Calculated properties

Compound & Space group & Method & Remark & ΔE_f [eV atom⁻¹] \\
\hline
NbW3S7Te & P3m1 & LDA & doubtful: it includes the strain energy of another functional's geometry & -0.91 \\
WSnS2Se2 & P-6m2 & rev-vdW-DF2 & - & -0.35 \\
Cu₂ZnSnSSe₃ & P1 & PET-MAD-S 1.6 (machine-learned potential) & - & -0.51 \\
La2RhAl4Ge2 & I4/mmm & AM05 & doubtful: it includes the strain energy of another functional's geometry & -0.75 \\